Computed values

## underdense amorphous InGaZnO₄ of density 4.75 g/cm³, O atom (of a hydroxyl; neighbours Ga at 1.88 Å (which has 4 O), In at 2.14 Å (5 O); H at 1.002 Å; 1.0 Å from the defect) at interstitial H (charge -1; as a hydroxyl; nearest metals Ga at 2.4 Å, Zn at 2.7 Å, In at 2.7 Å, In at 2.9 Å and Ga at 2.9 Å)
LAK ΔSCF on r²SCAN geometries results
remark: a learned potential made the glass; it may ionize in a larger cell; metals trap two of the electrons, and in HSE06 such forms are almost never as stable as charge +1; without the cell's charged background, about 0.2 eV higher per unit of positive charge
ΔBE(O 1s) relative to the O mean in the defect-free film: 0.76 eV